Calculated properties

Pt₅Zn (C2/m) was studied in r²SCAN, where its mean atoms-in-molecules (AIM) basin volume for Pt equals 16.0 Å^3 and its mean atoms-in-molecules (AIM) basin volume for Zn equals 10.0 Å^3.
Within r²SCAN, AgAu₂Sn₂ (Immm) is found to have a mean atoms-in-molecules (AIM) basin volume for Ag of 20.2 Å^3, a mean atoms-in-molecules (AIM) basin volume for Au of 25.1 Å^3 and a mean atoms-in-molecules (AIM) basin volume for Sn of 21.3 Å^3.
TlNpCl₅ (C2/c) was studied in r²SCAN+U, where its mean atoms-in-molecules (AIM) basin volume for Tl equals 33.5 Å^3, its mean atoms-in-molecules (AIM) basin volume for Np equals 18.6 Å^3 and its mean atoms-in-molecules (AIM) basin volume for Cl equals 34.5 Å^3.
Li₃LaU₂Se₆ (C2/m) was studied in r²SCAN, where its mean atoms-in-molecules (AIM) basin volume for Li equals 4.3 Å^3, its mean atoms-in-molecules (AIM) basin volume for La equals 21.9 Å^3, its mean atoms-in-molecules (AIM) basin volume for U equals 22.4 Å^3 and its mean atoms-in-molecules (AIM) basin volume for Se equals 37.1 Å^3.
Within r²SCAN, Ni5RhGe2 (Pbam) is found to have a mean atoms-in-molecules (AIM) basin volume for Ni of 10.7 Å^3, a mean atoms-in-molecules (AIM) basin volume for Rh of 14.7 Å^3 and a mean atoms-in-molecules (AIM) basin volume for Ge of 12.3 Å^3.
C8H8Ag2CoN6O11 (P-1) was studied in r²SCAN+rVV10, where its mean atoms-in-molecules (AIM) basin volume for Ag equals 22.1 Å^3, its mean atoms-in-molecules (AIM) basin volume for Co equals 9.2 Å^3, its mean atoms-in-molecules (AIM) basin volume for C equals 6.3 Å^3, its mean atoms-in-molecules (AIM) basin volume for O equals 16.1 Å^3, its mean atoms-in-molecules (AIM) basin volume for N equals 11.2 Å^3 and its mean atoms-in-molecules (AIM) basin volume for H equals 1.5 Å^3.
Within r²SCAN, IrCuSn₂ (P-3m1) is found to have a mean atoms-in-molecules (AIM) basin volume for Ir of 22.4 Å^3, a mean atoms-in-molecules (AIM) basin volume for Cu of 14.3 Å^3 and a mean atoms-in-molecules (AIM) basin volume for Sn of 20.0 Å^3.
TiVMn (Imma) was studied in r²SCAN, where its mean atoms-in-molecules (AIM) basin volume for Ti equals 11.6 Å^3, its mean atoms-in-molecules (AIM) basin volume for V equals 14.3 Å^3 and its mean atoms-in-molecules (AIM) basin volume for Mn equals 17.2 Å^3.